Calculations on CO2 adsorbed on the α-cristobalite SiO2 (101) surface (4.9 single silanols nm⁻²) (coverage 0.61 × 10¹⁴ cm⁻², molecular state) with ωB97M-V//r2SCAN+rVV10 (remark: the same calculation in r2SCAN+rVV10 missed its lab check) yield an adsorbate binding energy Eb (more negative = stronger binding) of -0.32 eV.

Calculations on Si(100)-(2×1) with one H on each dimer atom and adsorbed TiI4 (coverage 0.85 × 10¹⁴ cm⁻², molecular state) with HSE06-D3//r2SCAN+rVV10 (remark: not checked against measurements) yield an adsorbate binding energy Eb (more negative = stronger binding) of -0.81 eV.